{"formula": "fluorite-type NiSi2", "case": "under uniaxial strain of +1% in the [110] direction", "xc": "MACE-MPA-0 (machine-learned potential)", "lowest ω_opt(Γ) (< 0 if imaginary) [1/cm]": 257.5}